amorphous SiO2 with 4.1 OH per nm², reaction O-[C3H9Si]* + Al(iBu)3 → O-Al(iBu)2* + [C3H9Si]iBu (Al(iBu)3 = triisobutylaluminium) at a full inhibitor layer of (dimethylamino)trimethylsilane (bound by SiMe3(NMe2) + H* → SiC3H9* + C2H7N; 2.8 per nm²), less one molecule per cell,, 1.45 nm² cell, gas at 10 Pa by transition-state theory on rev-vdW-DF2//r2SCAN+rVV10 (remark: not checked against measurements; includes a rearrangement of the surface; one patch of a glass that a learned potential made; the slab has a lower form; with estimated vibrations) → log10 of net reaction events per site per second at 150 °C, disregarding competing reactions -23.0, log10 of net reaction events per site per second at 250 °C, disregarding competing reactions -19.3, log10 of net reaction events per site per second at 350 °C, disregarding competing reactions -16.8
Ru (0001), bare, reaction Ru(EtCp)2 → C14H17Ru* + H* (by C-H scission; Ru(EtCp)2 = bis(ethylcyclopentadienyl)ruthenium) at a full inhibitor layer of 1-hexene (bound by BuCHCH2 → C6H11* + ½ H2; 4.4 per nm²), less one molecule per cell,, 1.57 nm² supercell, gas pressure 10 Pa by transition-state theory on optB88-vdW//r2SCAN+rVV10 (remark: not checked against measurements; an unconfirmed saddle; assumes that the H is carried off; with estimated vibrations) → log10 of net reaction events per site per second at 150 °C, disregarding competing reactions 4.2, log10 of net reaction events per site per second at 250 °C, disregarding competing reactions 4.0, log10 of net reaction events per site per second at 350 °C, disregarding competing reactions 3.4
chlorinated (-111) face of monoclinic-phase HfO2 with 2.3 singly coordinated and 6.9 bridging Cl ligands per nm², reaction Cl* + MoF6 → F* + MoF5Cl, 1.31 nm² supercell, gas pressure 10 Pa by transition-state theory on ωB97M-V//r2SCAN+rVV10 (remark: r2SCAN+rVV10 missed its lab check on sticking probabilities; includes the strain of a crowded layer; the saddle covers only part of the step) → log10 of net reaction events per site per second at 150 °C, disregarding competing reactions -7.4, log10 of net reaction events per site per second at 250 °C, disregarding competing reactions -6.2, log10 of net reaction events per site per second at 350 °C, disregarding competing reactions -5.3, log10 of net reaction events per site per second at 450 °C, disregarding competing reactions -4.7
bare Mo(110), reaction MoCl5 → MoCl4* + Cl* at a full inhibitor layer of CF3C2H4SH (bound by CF3C2H4SH → C3H4SF3* + ½ H2; 5.9 per nm²), 1.54 nm² cell, gas at 10 Pa by transition-state theory on optB88-vdW//r2SCAN+rVV10 (remark: not checked against measurements; from a constrained structure, not a true saddle; the final products' energy is unknown; the top may be a constrained point on the way into the layer; with estimated vibrations) → log10 of net reaction events per site per second at 250 °C, disregarding competing reactions -52.1, log10 of net reaction events per site per second at 400 °C, disregarding competing reactions -40.7, log10 of net reaction events per site per second at 550 °C, disregarding competing reactions -33.4
W (110), bare, reaction Mo(NtBu)2(NMe2)2 → Mo(NtBu)(NMe2)2* + NtBu* (Mo(NtBu)2(NMe2)2 = bis(tert-butylimido)bis(dimethylamido)molybdenum) at a full inhibitor layer of aniline (bound by aniline → C6H6N* + ½ H2; 2.7 per nm²), 1.48 nm² supercell, gas pressure 10 Pa by transition-state theory on rev-vdW-DF2//r2SCAN+rVV10 (remark: not checked against measurements; from a constrained structure, not a true saddle; the final products' energy is unknown; with estimated vibrations) → log10 of net reaction events per site per second at 150 °C, disregarding competing reactions -56.6, log10 of net reaction events per site per second at 250 °C, disregarding competing reactions -47.1, log10 of net reaction events per site per second at 350 °C, disregarding competing reactions -40.6
bare Cu(111), reaction [C4H9S]* + Si(NCO)4 → NCO* + [C4H9S]Si(NCO)3 at a full inhibitor layer of butanethiol (bound by BuSH → C4H9S* + ½ H2; 6.1 per nm²), less one molecule per cell,, 1.48 nm² cell, gas at 10 Pa by transition-state theory on optB88-vdW//r2SCAN+rVV10 (remark: not checked against measurements; with estimated vibrations) → log10 of net reaction events per site per second at 150 °C, disregarding competing reactions -16.7, log10 of net reaction events per site per second at 250 °C, disregarding competing reactions -13.9, log10 of net reaction events per site per second at 350 °C, disregarding competing reactions -12.0
model of the native oxide film on cobalt, wurtzite CoO(0001) with bridging OH at a surface density of 5.7 nm⁻², reaction O-H* + Ru(EtCp)2 → O-Ru(EtCp)* + EtCpH (Ru(EtCp)2 = bis(ethylcyclopentadienyl)ruthenium) at a full inhibitor layer of butylphosphonic acid (bound by BuPO3H2 → PC4H10O3* + H*; 2.8 per nm²), 1.40 nm² supercell, gas pressure 10 Pa by transition-state theory on rev-vdW-DF2//r2SCAN+rVV10 (remark: not checked against measurements; an unconfirmed saddle; other bonds change too; the separated products may be too high; this method nearly closes the oxide's gap; with estimated vibrations) → log10 of net reaction events per site per second at 150 °C, disregarding competing reactions -40.2, log10 of net reaction events per site per second at 250 °C, disregarding competing reactions -32.7, log10 of net reaction events per site per second at 350 °C, disregarding competing reactions -27.6
bare NiSi(010) surface, indexed in Pnma with b as the shortest axis, reaction Ru(EtCp)2 → Ru(EtCp)* + EtCp* (Ru(EtCp)2 = bis(ethylcyclopentadienyl)ruthenium) at a full inhibitor layer of aniline (bound by aniline → C6H6N* + H*; 2.7 per nm²), less one molecule per cell,, 1.13 nm² supercell, gas pressure 10 Pa by transition-state theory on optB88-vdW//r2SCAN+rVV10 (remark: not checked against measurements; crowded by its periodic images; from a constrained structure, not a true saddle; the slab has a lower form; with estimated vibrations) → log10 of net reaction events per site per second at 150 °C, disregarding competing reactions -3.8, log10 of net reaction events per site per second at 250 °C, disregarding competing reactions -1.5, log10 of net reaction events per site per second at 350 °C, disregarding competing reactions -1.4
a-InGaZnO4 with a surface OH coverage of 6.9 per nm², reaction O-H* + MoF6 → O-MoF5* + HF (with that O pulled off the surface in the product's settled form), 1.16 nm² supercell, gas pressure 10 Pa by transition-state theory on rev-vdW-DF2//r2SCAN+rVV10 (remark: this method missed its lab check on sticking probabilities; a lower, reacted state exists; includes a rearrangement of the surface; one patch of a glass that a learned potential made; other bonds change too; the slab has a lower form; with estimated vibrations) → log10 of net reaction events per site per second at 150 °C, disregarding competing reactions 1.9, log10 of net reaction events per site per second at 250 °C, disregarding competing reactions 3.9, log10 of net reaction events per site per second at 350 °C, disregarding competing reactions 4.1, log10 of net reaction events per site per second at 450 °C, disregarding competing reactions 4.1
clean TiN (100) facet, reaction Ru(tmm)(CO)3 → Ru(tmm)(CO)2* + CO* (Ru(tmm)(CO)3 = tricarbonyl(trimethylenemethane)ruthenium) at a full inhibitor layer of benzoic acid (bound by PhCOOH → C7H5O2* + ½ H2; 5.6 per nm²), less one molecule per cell,, 1.78 nm² supercell, gas pressure 10 Pa by transition-state theory on optB88-vdW//r2SCAN+rVV10 (remark: not checked against measurements; from a constrained structure, not a true saddle; other bonds change too; the final products' energy is unknown; with estimated vibrations) → log10 of net reaction events per site per second at 150 °C, disregarding competing reactions -47.9, log10 of net reaction events per site per second at 250 °C, disregarding competing reactions -39.2, log10 of net reaction events per site per second at 350 °C, disregarding competing reactions -33.3
Cu2O(100) with 5.6 bridging OH per nm² (a model of copper's native oxide), reaction O-[C6H11]* + HfCl4 → O-HfCl3* + [C6H11]Cl at a full inhibitor layer of 3-hexyne (bound by hexyne + H* → C6H11*; 2.8 per nm²), 1.43 nm² cell, gas at 10 Pa by transition-state theory on HSE06-D3(BJ)//r2SCAN+rVV10 (remark: not checked against measurements; a higher saddle may lie on the way; an unconfirmed saddle; other bonds change too; the separated products may be too high; with estimated vibrations) → log10 of net reaction events per site per second at 150 °C, disregarding competing reactions -29.4, log10 of net reaction events per site per second at 250 °C, disregarding competing reactions -21.9, log10 of net reaction events per site per second at 350 °C, disregarding competing reactions -18.4
Si(100)-2×1:H, with a single H on every dimer atom, reaction NiCp2 → NiC10H10* (in which the surface's Si-Si bond parts; NiCp2 = bis(cyclopentadienyl)nickel), 1.18 nm² supercell, gas pressure 10 Pa by transition-state theory on HSE06-D3(BJ)//r2SCAN+rVV10 (remark: r2SCAN+rVV10 missed its lab check on sticking probabilities; a spin crossing wasn't calculated; its electronic state is in doubt; with estimated vibrations) → log10 of net reaction events per site per second at 150 °C, disregarding competing reactions -19.0, log10 of net reaction events per site per second at 250 °C, disregarding competing reactions -15.4, log10 of net reaction events per site per second at 350 °C, disregarding competing reactions -13.0, log10 of net reaction events per site per second at 450 °C, disregarding competing reactions -11.4